Q: What does optB88-vdW//r2SCAN+rVV10 give for the reaction [C6H6N]* + HfCp2Me2 → Me* + [C6H6N]Hf(C5H5)2Me (HfCp2Me2 = bis(cyclopentadienyl)dimethylhafnium) at a full inhibitor layer of aniline (bound by aniline + OH* → C6H6N* + H2O; 4.2 per nm²) on amorphous HfO₂ film surface with an areal OH density of 6.7/nm² (simulation cell cross-section 1.19 nm²) (remark: not checked against measurements; one patch of a glass that a learned potential made)?
A: The energy of the transition state with respect to the separated reactants is 1.49 eV, the surface reaction barrier starting from the adsorbed state is 2.34 eV, the ΔE_rxn (separated reactants → adsorbed products) is -0.72 eV and the ΔE, separated reactants → separated products is 0.51 eV.

Task: estimate the transition-state theory on r2SCAN+rVV10 with PBEsol's prefactor result for a single Ti adatom on a 1-ML pseudomorphic Ti film on Ta(110) (remark: not checked against measurements; functionals disagree on its spin; the added element's arrangement is assumed; only a scale, as the barrier is under 3 kT).
Answer: jump rate per path along the easiest diffusion direction at 400 °C 1.8e+11 s⁻¹